DFT results

| crystal | symmetry | system | functional | mean nearest-neighbour distance [angstrom] | separation of the film's two opposite outermost atomic planes [angstrom] | shortest interatomic distance [angstrom] |
|---|---|---|---|---|---|---|
| (010)-oriented ZrTiSi2 surface | Pmn21, No. 31 | 13.4-Å-thick slab | GGA-PBEsol | 2.501 | 11.86 | 2.397 |